Simulation summary

Formula  Space group  Case  Functional  Remark  ²⁷Al C$_Q$ [MHz]  Atomic spin population (Voronoi partitioning) [electrons]
wurtzite aluminium nitride  -  nearest-neighbor V$_{Al}$–Mg$_{Al}$ pair, charge 0, spin 1, about Cs symmetry, nucleus: Al with 4 N at 1.87 to 1.88 Å, 5.11 Å from the atom with the most spin, mean of 2 alike  PBEsol on HSE06 geometries  the ground state is unsure; may be spin-contaminated  2.63  0.002
alpha-aluminum(III) oxide  No. 167  point defect Be$_{Al}$, charge 0, spin 1/2, about C1 symmetry, nucleus: Al with 6 O at 1.85 to 1.96 Å, 1.9 Å from the atom with the most spin  PBEsol on HSE06 geometries  -  -1.85  -0.003